Simulation summary

* orthorhombic RuZnCd₅ (Immm): PBEsol transverse speed of sound in a polycrystal 2.062 km/s, elastic Debye temperature 256.8 K
* orthorhombic LaYCu₂Hf₄N₈ (Amm2): PBEsol transverse speed of sound in a polycrystal 3.550 km/s, elastic Debye temperature 511.1 K
* monoclinic In₆GaP₃Sb₄ (Cm): PET-MAD-S 1.6+D3(BJ) (machine-learned potential) transverse speed of sound in a polycrystal 2.153 km/s, elastic Debye temperature 232.2 K
* orthorhombic SrCo₄RhP₂ (Immm): r2SCAN transverse speed of sound in a polycrystal 3.365 km/s, elastic Debye temperature 464.6 K
* tetragonal Pd₄Fe₃Pt₅Co₄Ni₄ (I4mm): PET-OMat-S (machine-learned potential) transverse speed of sound in a polycrystal 2.350 km/s, elastic Debye temperature 332.0 K
* monoclinic Ba₃SrCa₂Pd₃Ag₃ (C2): PET-OMat-S (machine-learned potential) transverse speed of sound in a polycrystal 1.593 km/s, elastic Debye temperature 169.1 K
* cubic Zr₄Fe₃RuCo₁₆ (P-43m): MACE-MPA-0 (machine-learned potential) transverse speed of sound in a polycrystal 2.808 km/s, elastic Debye temperature 399.5 K
* orthorhombic ZrTi₅NbBi (Amm2): PBEsol transverse speed of sound in a polycrystal 2.341 km/s, elastic Debye temperature 297.8 K
* orthorhombic Ni₂PtAg₅ (Cmmm): EAM (force field) transverse speed of sound in a polycrystal 1.948 km/s, elastic Debye temperature 262.7 K
* monoclinic Y₆IrRhO₁₄ (C2): SevenNet-l3i5 (machine-learned potential) transverse speed of sound in a polycrystal 3.071 km/s, elastic Debye temperature 431.4 K
* orthorhombic CuGa₂PSeS (C222₁): r2SCAN transverse speed of sound in a polycrystal 2.944 km/s, elastic Debye temperature 358.8 K
* monoclinic Hg₃Zn₃Se₃STe₂ (Cm): PET-OMat-S (machine-learned potential) transverse speed of sound in a polycrystal 1.663 km/s, elastic Debye temperature 181.7 K
* cubic Cr₄Ru₈Be₃Sn (Pm-3m): LDA transverse speed of sound in a polycrystal 3.323 km/s, elastic Debye temperature 483.3 K
* triclinic ordered Al₁.₂₅Ga₀.₇₅GeO₅ (P1): MACE-MPA-0 (machine-learned potential) transverse speed of sound in a polycrystal 4.038 km/s, elastic Debye temperature 581.8 K
* Ti2CoNiPt4Al4 (Cm): MACE-MPA-0 (machine-learned potential) transverse speed of sound in a polycrystal 2.422 km/s, elastic Debye temperature 333.5 K
* tetragonal ordered Ba₀.₅Sr₀.₅Ga₃Al₀.₂₅In₀.₇₅ (I4mm): PET-OMat-S (machine-learned potential) transverse speed of sound in a polycrystal 1.625 km/s, elastic Debye temperature 187.7 K
* cubic ordered Fe₃Si₀.₂₅Ge₀.₇₅ (Pm-3m): SevenNet-0 (machine-learned potential) transverse speed of sound in a polycrystal 2.129 km/s, elastic Debye temperature 316.2 K
* monoclinic Cu₃Ag₆Pd₃Sn₄ (Cm): SevenNet-0 (machine-learned potential) transverse speed of sound in a polycrystal 1.308 km/s, elastic Debye temperature 170.8 K
* monoclinic MgBeSi₂As₂P₂ (C2): PET-OMAD-S (machine-learned potential) transverse speed of sound in a polycrystal 3.537 km/s, elastic Debye temperature 434.1 K
* monoclinic ordered LaGaTeSe₀.₅S₀.₅ (Pm): r2SCAN transverse speed of sound in a polycrystal 2.203 km/s, elastic Debye temperature 243.0 K
* tetragonal ordered Ga₀.₅Al₀.₅Sb (I-42d): PBEsol transverse speed of sound in a polycrystal 2.482 km/s, elastic Debye temperature 267.8 K
* Ta6CuPd3 (Amm2): EAM (force field) transverse speed of sound in a polycrystal 1.831 km/s, elastic Debye temperature 238.7 K
* Al2InB3P3Sb3 (P31m): HSE06 transverse speed of sound in a polycrystal 3.659 km/s, elastic Debye temperature 443.9 K
* tetragonal Ti₄MnCo₅ (P4/mmm): r2SCAN transverse speed of sound in a polycrystal 3.648 km/s, elastic Debye temperature 512.5 K
* tetragonal CuNi₅Sb₂ (I4/mmm): MACE-MPA-0 (machine-learned potential) transverse speed of sound in a polycrystal 2.474 km/s, elastic Debye temperature 349.7 K
* orthorhombic Ba₂SrCaP₂O (Immm): PBEsol transverse speed of sound in a polycrystal 2.731 km/s, elastic Debye temperature 303.4 K, hole mass (harmonic mean over directions) 0.209 m_e
* trigonal Tl₂CrF₆ (P-3m1): PBEsol transverse speed of sound in a polycrystal 1.107 km/s, elastic Debye temperature 149.0 K
* trigonal Rb₃K₃Cd₆AsP₅ (P31m): PET-OMat-S (machine-learned potential) transverse speed of sound in a polycrystal 2.156 km/s, elastic Debye temperature 227.5 K
* Pd3CuAu4 (Cmmm): EAM (force field) transverse speed of sound in a polycrystal 1.578 km/s, elastic Debye temperature 213.1 K
* TiSb2P2 (Amm2): PBEsol transverse speed of sound in a polycrystal 2.545 km/s, elastic Debye temperature 307.3 K
* monoclinic Sn₃GeCSi₇ (Cm): PET-OMat-S (machine-learned potential) transverse speed of sound in a polycrystal 2.999 km/s, elastic Debye temperature 358.0 K
* orthorhombic Nb₆Ta₄MoTi (Imm2): MACE-MPA-0 (machine-learned potential) transverse speed of sound in a polycrystal 1.481 km/s, elastic Debye temperature 191.9 K